{"compound": "C₁₂H₁₆CoN₂O₆", "space_group": "C2/c", "method": "r²SCAN+rVV10", "electric field gradient Vzz at N [×10²¹ V/m²]": -7.33, "quadrupole asymmetry parameter for nitrogen": 0.22, "N NQCC (absolute value) [MHz]": 3.62, "highest N NQR frequency [MHz]": 2.92, "electric field gradient Vzz at Co [×10²¹ V/m²]": -12.5, "quadrupole asymmetry parameter for cobalt": 0.92}
{"compound": "skutterudite EuP₁₂Ru₄", "method": "r2SCAN meta-GGA", "cell volume per atom [Å3/atom]": 15.4}
{"compound": "Al₄BaF₄O₁₆Sr₁₁", "space_group": "P422", "method": "r2SCAN meta-GGA", "E_form [eV per atom]": -3.35}
{"compound": "Y2Ti4Co3N3", "space_group": "C2/c", "method": "r2SCAN meta-GGA", "per-atom electron population of the occupied Y(4d) states": 2.1, "EF-referenced center of mass of the occupied Y 4d partial DOS [eV]": -2.65, "per-atom electron population of the occupied Ti(3d) states": 2.7, "EF-referenced center of mass of the occupied Ti 3d partial DOS [eV]": -2.55, "per-atom electron population of the occupied Co(3d) states": 7.8, "EF-referenced center of mass of the occupied Co 3d partial DOS [eV]": -2.26}